{"compound": "Li4Sc3US8", "space_group": "R-3m", "method": "DFT (r2SCAN)", "ρλ figure of merit along the worst transport axis [×10⁻¹⁶ Ω m²]": 302, "current spin polarization [%]": 93}
{"compound": "Tm5Ge3C", "space_group": "P63/mcm", "method": "DFT (r2SCAN)", "ρλ figure of merit along the worst transport axis [×10⁻¹⁶ Ω m²]": 61.6}
{"compound": "GaIn3Sr4", "space_group": "Pmm2", "method": "DFT (r2SCAN)", "ρλ figure of merit along the worst transport axis [×10⁻¹⁶ Ω m²]": 109}
{"compound": "Cu2RhSe4", "space_group": "P2/m", "method": "DFT (r2SCAN)", "ρλ figure of merit along the worst transport axis [×10⁻¹⁶ Ω m²]": 30.0}
{"compound": "Ce3Ru2In3", "space_group": "C2/m", "method": "DFT (r2SCAN)", "ρλ figure of merit along the worst transport axis [×10⁻¹⁶ Ω m²]": 41.2, "current spin polarization [%]": 2}
{"compound": "SrCaPt2Ga2", "space_group": "P-3m1", "method": "DFT (r2SCAN)", "ρλ figure of merit along the worst transport axis [×10⁻¹⁶ Ω m²]": 29.9}
{"compound": "FeTiSi", "space_group": "P-62m", "method": "DFT (r2SCAN)", "ρλ figure of merit along the worst transport axis [×10⁻¹⁶ Ω m²]": 38.5}
{"compound": "ZnSr2Si2", "space_group": "C2/m", "method": "DFT (r2SCAN)", "ρλ figure of merit along the worst transport axis [×10⁻¹⁶ Ω m²]": 105, "current spin polarization [%]": 28}
{"compound": "Pd6WNb", "space_group": "Pmm2", "method": "DFT (r2SCAN)", "ρλ figure of merit along the worst transport axis [×10⁻¹⁶ Ω m²]": 28.6}
{"compound": "CrPd4Ag", "space_group": "Pmmm", "method": "DFT (r2SCAN)", "ρλ figure of merit along the worst transport axis [×10⁻¹⁶ Ω m²]": 16.1}
{"compound": "La2Cu2Au", "space_group": "C2/m", "method": "DFT (r2SCAN)", "ρλ figure of merit along the worst transport axis [×10⁻¹⁶ Ω m²]": 24.7}
{"compound": "AlAg", "space_group": "P21/m", "method": "DFT (r2SCAN)", "ρλ figure of merit along the worst transport axis [×10⁻¹⁶ Ω m²]": 18.3}
{"compound": "Al2Ni3B2", "space_group": "Cmmm", "method": "DFT (r2SCAN)", "ρλ figure of merit along the worst transport axis [×10⁻¹⁶ Ω m²]": 15.8}
{"compound": "AlMnCu2Se4", "space_group": "I-4", "method": "DFT (r2SCAN)", "ρλ figure of merit along the worst transport axis [×10⁻¹⁶ Ω m²]": 41.8, "current spin polarization [%]": 100}
{"compound": "Cu2Pt2Ni", "space_group": "C2/m", "method": "DFT (r2SCAN)", "ρλ figure of merit along the worst transport axis [×10⁻¹⁶ Ω m²]": 13.0, "current spin polarization [%]": 47}
{"compound": "Sc10Ge6C", "space_group": "P-31m", "method": "DFT (r2SCAN)", "ρλ figure of merit along the worst transport axis [×10⁻¹⁶ Ω m²]": 44.8}